Computed values

Compound  Space group  System  Method  Remark  Result
ordered Cd₀.₅Zn₀.₅S  R3m, no. 160  temperature: 300  Boltzmann equation in PET-MAD, on a structure that the potential relaxed and DFT didn't  -  mean lattice thermal conductivity κ_L at 300 K (BTE, machine learning potential) 5.99 W/m-K; lattice thermal conductivity (LTC) along the highest-LTC direction, MLFF-based BTE, 300 K 6.85 W/m-K; lattice contribution to the thermal conductivity at 300 K, minimized over direction (Boltzmann equation, ML interatomic potential) 4.28 W/m-K; κ_L,max/κ_L,min at 300 K (MLIP, BTE) 1.60; isotropic average of κ_l at 300 K in the absence of isotopic disorder (MLFF-based Boltzmann transport calculation) 6.20 W/m-K; mean relative phonon linewidth at 300 K (BTE, machine-learning potential) 2.09 %
Ca2In4As3P  P3m1  -  r²SCAN+rVV10  -  shear modulus of elasticity 36 GPa; E-modulus 89 GPa
MnMo2O4  Fd-3m  -  r²SCAN+U  -  density 5.88 g/cc; decomposition energy ΔE_d (compound minus competing phases) -41 meV atom⁻¹
trifluoramine (NF₃)  P2₁3, no. 198  -  r²SCAN+rVV10  -  density 2.12 g/cc; decomposition energy ΔE_d (compound minus competing phases) 10 meV atom⁻¹; cohesive energy per atom 2.43 eV per atom
Ag₆Ge₄Si₄BP₁₃  I4̄, no. 82  -  r2SCAN  -  total magnetic moment per atom 0.00 μB/atom
Y2ZnGaSiAsO2  R3m  -  QSGW with the vertex  -  bandgap E_g (QSGW + vertex) 1.02 eV; minimum vertical gap E_g,dir at the vertex-corrected QSGW level 1.13 eV
ordered Ga₀.₂₅Al₀.₇₅As  P6₃mc, no. 186  (112̄2) surface  r²SCAN+rVV10  may be polar  specific surface energy 1.13 J/m2
CsKAl2O4  Pbca  -  r²SCAN+rVV10  -  total magnetic moment per atom 0.00 μB/atom
La3Ga5O12  Pm  (010) surface  r2SCAN  -  ionization potential (IP) 5.38 eV
NaSn3P3  Pmc21  -  r2SCAN  -  total magnetic moment per atom 0.00 μB/atom
Nb₂CaLiO₆  R3, no. 146  -  PBEsol  -  formation energy per atom -2.75 eV per atom
FeOHF  R3m, no. 160  -  r²SCAN+rVV10  the magnetic order is undecided  largest local moment 3.39 μ_B; magnetic polarization J 0.00 T